DFT results

Within HSE06+D3, manganese germanium diphosphide (space group #122) is found to have a maximum magnetic moment on an individual atom of 4.12 μB, a volume magnetization μ$_{0M}$ of 0.00 T and a min(E$_{non}$-FM) − E$_{FM}$ of -145 meV per magnetic atom.
Fe$_{2}$IrSi (space group #215) was studied in r2SCAN, where its net magnetization equals 1.28 μ_B/atom.
Within r2SCAN, iron germanium sulfide (space group #121) is found to have a mean atomic volume of 20.8 Å3/atom.
TcRhGeAs (space group #11) was studied in r2SCAN, where its calculated density equals 9.49 g/cm3, its energy of cohesion equals 4.96 eV/atom and its DOS at E$_{F}$ equals 0.615 per eV per atom.